Within GGA-PBEsol, a neutral Ti vacancy in Ti2CGe MAX phase (P63/mmc) (32-atom cell) is found to have a density of states within about 0.4 eV of the Fermi level of 0.356 states/eV per atom. Fe2Co2PtNi7 (Pmm2) was studied in GGA-PBE, where its density of states within about 0.4 eV of the Fermi level equals 0.978 states/eV per atom, its spin polarisation near the Fermi level equals -55.89 % and its largest spin moment on one atom equals 2.820 μB.